First-principles data

| Crystal | Symmetry | experiment | Functional | Result |
|---|---|---|---|---|
| bütschliite K2CaC2O6 | - | density = 2.61 g/cm³ (bütschliite, X-ray density) | r²SCAN | volumetric mass density 2.63 g cm⁻³; decomposition energy (negative if stable) -18 meV per atom; atomization energy per atom 5.45 eV atom⁻¹ |
| monoclinic CrMnMg2Te4 | C2 | - | r²SCAN+rVV10 | volumetric mass density 4.37 g cm⁻³; atomization energy per atom 3.24 eV atom⁻¹ |
| trigonal SnSbTe | P-3m1 | - | r²SCAN | volumetric mass density 6.03 g cm⁻³; atomization energy per atom 2.87 eV atom⁻¹; DOS at the Fermi level 0.023 per eV per atom |
| ZnBeF4 | Cmcm | - | r²SCAN | volumetric mass density 3.81 g cm⁻³; decomposition energy (negative if stable) 34 meV per atom; atomization energy per atom 4.48 eV atom⁻¹ |
| orthorhombic In2HgCa | Cmcm | - | r²SCAN | volumetric mass density 7.50 g cm⁻³; decomposition energy (negative if stable) 28 meV per atom; atomization energy per atom 2.26 eV atom⁻¹; DOS at the Fermi level 0.40 per eV per atom |
| orthorhombic Y2Se3 | Pnma | Y2Se3 (Fddd): density = 5.13 g/cm³ | r²SCAN+rVV10 | volumetric mass density 5.66 g cm⁻³; decomposition energy (negative if stable) -67 meV per atom; atomization energy per atom 5.55 eV atom⁻¹ |
| orthorhombic SnMoTi | Cmcm | - | r²SCAN | volumetric mass density 8.23 g cm⁻³; atomization energy per atom 4.65 eV atom⁻¹; DOS at the Fermi level 0.734 per eV per atom |
| YB12 | Fm-3m | density = 3.44 g/cm³ (cubic, theoretical density) | r²SCAN | volumetric mass density 3.46 g cm⁻³; decomposition energy (negative if stable) -11 meV per atom; atomization energy per atom 6.30 eV atom⁻¹; DOS at the Fermi level 0.07 per eV per atom |
| LiDyTi2O6 | Pmn21 | - | r²SCAN | volumetric mass density 5.58 g cm⁻³ |
| tetragonal Cu2YSi2 | I4/mmm | - | r²SCAN+rVV10 | volumetric mass density 5.85 g cm⁻³; decomposition energy (negative if stable) -105 meV per atom; atomization energy per atom 5.09 eV atom⁻¹; DOS at the Fermi level 0.23 per eV per atom |
| rhombohedral Al2ScCON | R-3m | - | r²SCAN | volumetric mass density 3.51 g cm⁻³; decomposition energy (negative if stable) 24 meV per atom; atomization energy per atom 6.22 eV atom⁻¹ |
| cubic HgIr4P12 | Im-3 | - | r²SCAN | volumetric mass density 8.36 g cm⁻³; decomposition energy (negative if stable) 70 meV per atom; atomization energy per atom 4.73 eV atom⁻¹; DOS at the Fermi level 0.01 per eV per atom |
| antiperovskite Sr3PbO | Pm-3m | - | r²SCAN+rVV10 | volumetric mass density 5.94 g cm⁻³; decomposition energy (negative if stable) -56 meV per atom; atomization energy per atom 4.06 eV atom⁻¹; DOS at the Fermi level 0.00 per eV per atom |
| tetragonal Be2Pd | I4/mmm | - | r²SCAN | volumetric mass density 6.70 g cm⁻³; decomposition energy (negative if stable) 95 meV per atom; atomization energy per atom 4.25 eV atom⁻¹; DOS at the Fermi level 0.31 per eV per atom |
| orthorhombic Pb3TlRb2F9 | Amm2 | - | r²SCAN | volumetric mass density 5.88 g cm⁻³; atomization energy per atom 3.83 eV atom⁻¹ |
| monoclinic TiTeSe | P21/m | TiTeSe (CdI2 type, P-3m1): density = 5.79 g/cm³ (X-ray diffraction) | r²SCAN | volumetric mass density 5.28 g cm⁻³; decomposition energy (negative if stable) 9 meV per atom; atomization energy per atom 4.22 eV atom⁻¹; DOS at the Fermi level 0.25 per eV per atom |